formula & symmetry & theory & bulk modulus B0 [GPa] & experiment \\
\hline
cubic FeGa & Pm-3m, cubic & DFT (PBEsol) & 200 & - \\
cubic Ne & Fm-3m, cubic & HSE06+D3 & 5 & Ne (fcc, Fm-3m): bulk modulus 1.1 GPa \\
Sc3Zn2Si4 & C2/m & SevenNet-l3i5 (machine-learned potential) & 88 & - \\
monoclinic NbFe2Ni8 & C2/m, monoclinic & PET-OMat-S (machine-learned potential) & 190 & - \\
tetragonal Ta8W & I4/mmm, tetragonal & EAM (force field) & 202 & - \\
tetragonal FeAu5Ag2 & I4/mmm, tetragonal & DFT (PBEsol) & 157 & - \\
tetragonal Sc4CSb2 & I4/mmm, tetragonal & hybrid DFT (HSE06) & 85 & - \\
tetragonal NiPt6In & P4/mmm, tetragonal & PET-OMat-S (machine-learned potential) & 203 & - \\